Calculated properties

At the DFT-PBEsol level, MgO (Fm-3m) (+1% biaxial strain in the (001) plane) shows an orientationally averaged effective hole mass (harmonic average) of 0.836 m₀, an energy difference ΔE with respect to the unstrained lattice of 1.709 meV/atom and an average in-plane stress (tensile positive) of 3.143 GPa.

At the PBE+D3(BJ) level, Sb2Te3 (R-3m) shows a lattice constant a of 4.275 Å, a unit-cell edge length c of 29.85 Å, a mass density of 6.604 g/cm3 and a mean nearest-neighbor separation of 3.034 Å. As measured, it has a = 4.26, c = 30.5 Å (Bi2Te3 type) and a density of 6.5 g/cm³ (rhombohedral).